Simulation summary

PtV8 (I4/mmm)
functional: DFT-PBE
D_calc: 8.17 g/cm3
decomposition energy ΔEd (compound minus competing phases): -11 meV/atom
E_coh: 5.60 eV per atom
electronic density of states at the Fermi level N(EF): 1.04 per eV per atom